Simulation summary

SrIr2As2 in I4/mmm, (100) surface, 6.1 Å film; r²SCAN+SOC (remark: doubtful: it includes the strain energy of another functional's geometry); γ_surf: 1.1 J m-2
barium tin niobium oxide (BaSnNb₂O₈) in C2/m, monoclinic, (1 1 0)-oriented surface, 10.0 Å film; DFT-r2SCAN; γ_surf: 0.8 J m-2
Zr2Pt2AlBi in I-42d, (110) surface, 6.7 Å film; PET-OMat-S+D3(BJ) (machine-learned potential); γ_surf: 2.0 J m-2
cesium tantalum oxide (Cs₃TaO₄) in I4̄2m, tetragonal, (1 0 0)-oriented surface, 12.2 Å film; r²SCAN+D3(BJ)-ATM; γ_surf: 0.3 J m-2
La₃NiSn intermetallic in P6₃/mmc, hexagonal, (101̄0)-oriented surface, 19.2 Å film; DFT-r2SCAN; γ_surf: 0.6 J m-2
ceria (CeO2) in Fm-3m, (111) surface, 12.5 Å film; MACE-MPA-0 (machine-learned potential); γ_surf: 0.6 J m-2 [lab value: CeO2 (Fm-3m): mean surface energy = 1.16 J/m² (surface enthalpy, anhydrous surface, averaged over facets, calorimetry on nanoparticles)]
YRuCo2Ga4 in R-3m, (10-10) surface, 4.7 Å film; DFT-HSE06 (remark: doubtful: it includes the strain energy of another functional's geometry); γ_surf: 1.2 J m-2
SrInSn₄ intermetallic in Immm, orthorhombic, (0 1 0)-oriented surface, 10.5 Å film; DFT-r2SCAN (remark: doubtful: it includes the strain energy of another functional's geometry); γ_surf: 0.6 J m-2
(101̄1) AlB2-type vanadium diboride surface, 15.6 Å film; DFT-HSE06 (remark: doubtful: it includes the strain energy of another functional's geometry); γ_surf: 2.2 J m-2
(1 1 0) ordered PbSn₂S₁.₅Se₁.₅ surface in P2/m, monoclinic, 7.2 Å film; DFT (LDA) (remark: doubtful: it includes the strain energy of another functional's geometry); γ_surf: 0.5 J m-2
barium gallium aluminum telluride (BaGaAlTe₄) in P4/nbm, tetragonal, (1 0 0)-oriented surface, 12.6 Å film; DFT (LDA) (remark: doubtful: it includes the strain energy of another functional's geometry); γ_surf: 0.3 J m-2
LuSn₂ intermetallic in Cmcm, orthorhombic, (0 0 1)-oriented surface, 10.6 Å film; r²SCAN+SOC; γ_surf: 1.0 J m-2